{"compound": "KZn₄As₃", "space_group": "R-3m", "method": "r²SCAN", "net magnetization [Bohr magnetons per atom]": 0.00}
{"compound": "CuIn₂", "space_group": "Cmce", "method": "r²SCAN", "net magnetization [Bohr magnetons per atom]": 0.00}
{"compound": "BaCo₆Ni₆B₆", "space_group": "R-3m", "method": "r²SCAN", "net magnetization [Bohr magnetons per atom]": 0.20}
{"compound": "Pa2V3Os", "space_group": "R-3m", "method": "r²SCAN", "remark": "the magnetic order is undecided", "net magnetization [Bohr magnetons per atom]": 0.00}
{"compound": "Na₂NbO₂N", "space_group": "Cmc2₁", "method": "r²SCAN+rVV10", "net magnetization [Bohr magnetons per atom]": 0.00}
{"compound": "LiGaTeS", "space_group": "Cc", "method": "r²SCAN", "net magnetization [Bohr magnetons per atom]": 0.00}
{"compound": "TlSO₃Cl", "space_group": "P-3m1", "method": "r²SCAN", "net magnetization [Bohr magnetons per atom]": 0.00}
{"compound": "Ti₃Os₂BeGa₃", "space_group": "P-62m", "method": "r²SCAN", "net magnetization [Bohr magnetons per atom]": 0.00}
{"compound": "TlGe₃TeBr₅", "space_group": "P3m1", "method": "optB86b-vdW", "net magnetization [Bohr magnetons per atom]": 0.00}
{"compound": "CsTiOF3", "space_group": "P-62m", "method": "r²SCAN+rVV10", "net magnetization [Bohr magnetons per atom]": 0.00}
{"compound": "KBi(IO3)4", "space_group": "Pnc2", "method": "r²SCAN+rVV10", "net magnetization [Bohr magnetons per atom]": 0.00}
{"compound": "KNa₂BN₂", "space_group": "I4/mmm", "method": "rev-vdW-DF2", "net magnetization [Bohr magnetons per atom]": 0.00}
{"compound": "CaPtAl", "space_group": "Pnma", "method": "r²SCAN", "net magnetization [Bohr magnetons per atom]": 0.00}
{"compound": "Na₂CaZrF₈", "space_group": "I-4", "method": "r²SCAN", "net magnetization [Bohr magnetons per atom]": 0.00}
{"compound": "BaMn₂Ge₂O₇", "space_group": "Cmcm", "method": "r²SCAN", "net magnetization [Bohr magnetons per atom]": 0.00}
{"compound": "Li₄Cd₅As₅", "space_group": "R3m", "method": "r²SCAN", "net magnetization [Bohr magnetons per atom]": 0.00}
{"compound": "LuCdCI", "space_group": "P-3m1", "method": "r²SCAN+D4", "net magnetization [Bohr magnetons per atom]": 0.00}
{"compound": "YTl₂O", "space_group": "P4/nmm", "method": "r²SCAN+rVV10", "net magnetization [Bohr magnetons per atom]": 0.00}
{"compound": "Bi₂TeI", "space_group": "R-3m", "method": "rev-vdW-DF2", "net magnetization [Bohr magnetons per atom]": 0.00}
{"compound": "Ti₅C₃N₂", "space_group": "R-3m", "method": "r²SCAN", "net magnetization [Bohr magnetons per atom]": 0.00}
{"compound": "VTcO₆", "space_group": "P1", "method": "r²SCAN", "net magnetization [Bohr magnetons per atom]": 0.00}
{"compound": "AlO(OH)", "space_group": "Cmc2₁", "method": "r²SCAN+D4", "net magnetization [Bohr magnetons per atom]": 0.00}
{"compound": "Bi2InAlSe6", "space_group": "Pm", "method": "optB86b-vdW", "net magnetization [Bohr magnetons per atom]": 0.00}
{"compound": "YbPdZn", "space_group": "P-62m", "method": "r²SCAN", "net magnetization [Bohr magnetons per atom]": 0.00}
{"compound": "MgHgPO₄", "space_group": "P1", "method": "r²SCAN+rVV10", "net magnetization [Bohr magnetons per atom]": 0.00}
{"compound": "GaSnO(BO₃)", "space_group": "P1", "method": "r²SCAN+rVV10", "net magnetization [Bohr magnetons per atom]": 0.00}
{"compound": "Ac₂MgZrO₆", "space_group": "P2₁/c", "method": "r²SCAN", "net magnetization [Bohr magnetons per atom]": 0.00}
{"compound": "MgMoPt", "space_group": "F-43m", "method": "r²SCAN", "net magnetization [Bohr magnetons per atom]": 0.00}
{"compound": "LiY₂Ga₃", "space_group": "P3m1", "method": "r²SCAN", "net magnetization [Bohr magnetons per atom]": 0.00}
{"compound": "LuSc(BO3)2", "space_group": "P2/c", "method": "r²SCAN", "net magnetization [Bohr magnetons per atom]": 0.00}
{"compound": "ZrMo₃", "space_group": "Pm-3n", "method": "r²SCAN+rVV10", "net magnetization [Bohr magnetons per atom]": 0.00}
{"compound": "SrCaO₂", "space_group": "P6₃/mmc", "method": "r²SCAN", "net magnetization [Bohr magnetons per atom]": 0.00}